| Formula | Symmetry | System | Method | Remark | Result |
|---|---|---|---|---|---|
| Ba₃SrMg₄ | P4/mmm, tetragonal | uniaxially strained by +3% along [001] | DFT-PBEsol | - | N(E) within ~0.2 eV of EF 0.859 states/eV per atom; uniaxial tensile stress (negative in compression) 0.154 GPa |
| CV₂ | P-3m1, trigonal | (11-20)-plane biaxial strain: +2% | v2-sregTM | doubtful: the average over energy may be far from the value at the Fermi level itself, and can even change the other way | N(E) within ~0.2 eV of EF 0.436 states/eV per atom |
| Pt₆ZnSb | P4/mmm, tetragonal | (001)-plane biaxial strain: +2.4% | DFT (r2SCAN) | - | N(E) within ~0.2 eV of EF 0.557 states/eV per atom; ⟨σ∥⟩ (tension positive) 4.879 GPa |
| VHfS2Se2 | C2/m | - | r2SCAN+rVV10 | - | N(E) within ~0.2 eV of EF 0.328 states/eV per atom; spin polarization around the Fermi energy 74.16 %; max. atomic spin moment ms 1.371 μB |
| CaPdSn2 | Cmcm | at 4 GPa | DFT-PBEsol | - | N(E) within ~0.2 eV of EF 0.328 states/eV per atom |
| layered perovskite Sr₂RuO₄ | - | - | DFT-PBEsol | - | N(E) within ~0.2 eV of EF 0.476 states/eV per atom |
| UCo2Ni2Pb | Imm2 | - | DFT-PBEsol | doubtful: the average over energy may be far from the value at the Fermi level itself, and can even change the other way | N(E) within ~0.2 eV of EF 1.147 states/eV per atom |
| Hf₆VSb₂ | P-62m, hexagonal | pressurized to 3 GPa | DFT-PBEsol | - | N(E) within ~0.2 eV of EF 0.738 states/eV per atom |
| Cs₂RhCl₅ | P4/mmm, tetragonal | - | WC | - | N(E) within ~0.2 eV of EF 1.036 states/eV per atom; max. atomic spin moment ms 0.127 μB |
| Mn₃Pt₂Fe₃ | R-3m, rhombohedral | - | hybrid DFT (HSE06) | not the ground state | N(E) within ~0.2 eV of EF 0.250 states/eV per atom; spin polarization around the Fermi energy -4.41 %; max. atomic spin moment ms 4.381 μB |
| Au₂CoSn | P4/mmm, tetragonal | - | optB88-vdW | - | N(E) within ~0.2 eV of EF 1.295 states/eV per atom; Fermi-surface average of vF 2.509 10⁵ m/s; spin polarization around the Fermi energy -72.31 %; max. atomic spin moment ms 1.500 μB |
| In3GaNAs3 | R3m | at 8 GPa | DFT (r2SCAN) | - | N(E) within ~0.2 eV of EF 0.110 states/eV per atom |
| Au₂CuSn₄ | C2/m, monoclinic | (010)-plane biaxial strain: +3% | DFT-PBEsol | - | N(E) within ~0.2 eV of EF 0.362 states/eV per atom; ⟨σ∥⟩ (tension positive) 2.330 GPa |
| Mg₃Y₃PtCu₂ | P-62m, hexagonal | pressurized to 8 GPa | DFT (r2SCAN) | - | N(E) within ~0.2 eV of EF 0.917 states/eV per atom |
| TaCu2 | I4/mmm | - | SG4 | - | N(E) within ~0.2 eV of EF 0.798 states/eV per atom; Fermi-surface average of vF 5.384 10⁵ m/s; Voigt–Reuss–Hill shear modulus 55.40 GPa; VRH Young's modulus 150.9 GPa; C11 229.7 GPa; C12 158.9 GPa |
| BaAu₅ | P6/mmm, hexagonal | - | DFT-PBEsol | doubtful | N(E) within ~0.2 eV of EF 0.442 states/eV per atom |
| Fe₂Co₇ | P-31m, trigonal | - | OFR2 | - | N(E) within ~0.2 eV of EF 0.864 states/eV per atom; spin polarization around the Fermi energy -68.01 %; max. atomic spin moment ms 2.561 μB |
| YPt2Ge2 | P4/nmm | - | hybrid DFT (HSE06) | - | N(E) within ~0.2 eV of EF 0.453 states/eV per atom |
| Ta₃VNi₂ | Fmm2, orthorhombic | - | r2SCAN+rVV10 | - | N(E) within ~0.2 eV of EF 0.940 states/eV per atom |
| Pb₂CSn | Ama2, orthorhombic | (001)-plane biaxial strain: +1% | GAM | - | N(E) within ~0.2 eV of EF 0.329 states/eV per atom |
| Y3Pt2Hg3 | P-62m | - | hybrid DFT (HSE06) | - | N(E) within ~0.2 eV of EF 0.461 states/eV per atom |
| RbMnSe₂ | I-4m2, tetragonal | - | SCAN+rVV10 | - | N(E) within ~0.2 eV of EF 0.433 states/eV per atom; Fermi-surface average of vF 3.428 10⁵ m/s; spin polarization around the Fermi energy 100 %; max. atomic spin moment ms 4.052 μB |
| Pb4SiGe3 | Pmm2 | on the lattice of Sn4SiGe3 | SOGGA | - | N(E) within ~0.2 eV of EF 0.233 states/eV per atom |
| LiAl₂B₆ | P6/mmm, hexagonal | - | WC | - | N(E) within ~0.2 eV of EF 0.169 states/eV per atom |
| Ti₃Mo₂Cu | P-3m1, trigonal | - | DFT-PBEsol | - | N(E) within ~0.2 eV of EF 0.967 states/eV per atom |
| VFe₂Pt₂ | C2/m, monoclinic | uniaxially strained by +1% along [010] | DFT-PBEsol | doubtful | N(E) within ~0.2 eV of EF 1.026 states/eV per atom; spin polarization around the Fermi energy -27.76 %; max. atomic spin moment ms 2.525 μB; strain energy 0.609 meV atom⁻¹; uniaxial tensile stress (negative in compression) 1.353 GPa |
| RhAu₈ | I4/mmm, tetragonal | uniaxially strained by +3% along [001] | SOGGA | - | N(E) within ~0.2 eV of EF 0.462 states/eV per atom; strain energy 1.883 meV atom⁻¹; uniaxial tensile stress (negative in compression) 1.777 GPa |
| Ni₃Co₄Al | P4/mmm, tetragonal | at the lattice parameters of Ti₃Co₄Al | DFT (LDA) | - | N(E) within ~0.2 eV of EF 1.994 states/eV per atom; spin polarization around the Fermi energy -77.71 %; max. atomic spin moment ms 1.454 μB |
| Au₃Mg₄ | I4/mmm, tetragonal | - | DFT (r2SCAN) | - | N(E) within ~0.2 eV of EF 0.297 states/eV per atom |
| Mg₄CuPdGe₂ | P-6m2, hexagonal | - | WC | - | N(E) within ~0.2 eV of EF 0.345 states/eV per atom |
| PtNi₂CuCo₄ | P4mm, tetragonal | - | DFT-PBEsol | - | N(E) within ~0.2 eV of EF 1.239 states/eV per atom; spin polarization around the Fermi energy -72.31 %; VRH Young's modulus 281.6 GPa; C11 421.3 GPa; C12 105.8 GPa; C13 179.8 GPa |
| MoCo₄Pt | F-43m, cubic | (001)-plane biaxial strain: +3% | DFT-PBEsol | - | N(E) within ~0.2 eV of EF 1.678 states/eV per atom; spin polarization around the Fermi energy -55.95 %; max. atomic spin moment ms 1.043 μB; μ_orb of the most magnetic element 0.049 μB; strain energy 25.76 meV atom⁻¹; ⟨σ∥⟩ (tension positive) 10.89 GPa |